Calculated properties

LuOCl (P4/nmm) | G0W0 from r2SCAN | G0W0-corrected r2SCAN minimum direct band gap: 7.33 eV | Eg,dir − Eg (G0W0 on r2SCAN): 0.17 eV
AcBiFe2O6 (Pmc21) | r2SCAN+rVV10 | mass density: 8.54 g/cm³ | E_hull (compound itself excluded from the hull): 7 meV atom⁻¹ | cohesive energy of the solid: 5.52 eV/atom
AsSeI (C2/m) | DFT-r2SCAN | mass density: 5.01 g/cm³ | E_hull (compound itself excluded from the hull): 15 meV atom⁻¹ | cohesive energy of the solid: 2.39 eV/atom
Na2S3O10 (C2) | DD-r2SCANH | offset of the lowest direct gap above the band gap computed with DD-r²SCANH: 0.01 eV
PdBi (P21/c) | DFT-r2SCAN | mass density: 11.83 g/cm³ | cohesive energy of the solid: 3.38 eV/atom | electronic density of states at the Fermi level N(EF): 0.48 per eV per atom [measured: PdBi (sobolevskite, P63/mmc): density = 11.88 g/cm³ (X-ray density)]
K5Ni2O6 (C2/m) | DFT-r2SCAN | mass density: 2.82 g/cm³ | E_hull (compound itself excluded from the hull): 30 meV atom⁻¹ | cohesive energy of the solid: 3.66 eV/atom
ScPtGe (Pnma) | PBEsol, fully quasi-harmonic | PBEsol orientation-averaged coefficient of linear thermal expansion α at room temperature in the full quasiharmonic approximation: 9.9 10⁻⁶/K
LiB3O5 (Pna21) | G0W0 with the Bethe-Salpeter equation (from r2SCAN) | calculated G0W0+BSE optical gap: 10.53 eV | lowest direct excitonic transition energy from G₀W₀ and the Bethe–Salpeter equation: 10.54 eV | calculated Eb of the optical-gap exciton: 0.87 eV
LiMnPd2O4 (Cccm) | r2SCAN+U | largest atom-resolved magnetic moment: 3.25 Bohr magnetons | saturation magnetic polarisation Js: 0.00 T | energy gain of the FM state over the most stable alternative spin configuration: -39 meV per magnetic atom
Li2WO4 (Cmcm) | DFT-PBE | ΔEf: -2.21 eV/atom [measured: Li2WO4 (trigonal, R-3): formation enthalpy = -1604 kJ/mol]
Ba2Bi2O5 (P21/m) | DFT-HSE06 | ΔEf: -1.93 eV/atom
Ni2CrF6 (P42/mnm) | r2SCAN+U | net spin moment: 0.00 Bohr magnetons per atom
KMgScSe3 (R3m) | r2SCAN+rVV10 | mass density: 3.69 g/cm³ | E_hull (compound itself excluded from the hull): 28 meV atom⁻¹ | cohesive energy of the solid: 4.23 eV/atom
lithium azide (LiN3) (C2/m) | DFT-PBE | net spin moment: 0.00 Bohr magnetons per atom
Li6SmOs (P4/mmm) | the learned potential PET-OMat, at its own relaxed structure and not DFT's | MLIP-relaxed volume: 20.07 Å^3/atom | MLIP formation energy (MLIP-relaxed structures): 0.112 eV/atom | ML-potential decomposition energy (negative if stable, all structures relaxed with the same potential): 160 meV atom⁻¹
Li2C6Te (P-3m1) | r2SCAN+rVV10 | calculated band-gap energy: 0.00 eV
Ca2Ir3Pt6B5 (P3m1) | DFT-r2SCAN | ΔEf: -0.59 eV/atom
Y5Ru4C8I2 (C2/m) | DFT-PBE | volume: 18.0 Å^3/atom
Dy2ReOsB4 (Pmn21) | DFT-PBE | shear elastic modulus: 129 GPa | tensile modulus: 320 GPa
MgCu4In (F-43m) | DFT-r2SCAN | volume: 14.2 Å^3/atom
Bi (P-3m1) | DFT-r2SCAN | ΔEf: 0.04 eV/atom
CsNaMn2As2 (P4mm) | DFT-r2SCAN | ΔEf: -0.65 eV/atom
GaAsO3 (R-3) | DFT-r2SCAN | volume: 13.8 Å^3/atom
Fe3O2Br5 (Cmcm) | r2SCAN+U+rVV10 | volume: 27.5 Å^3/atom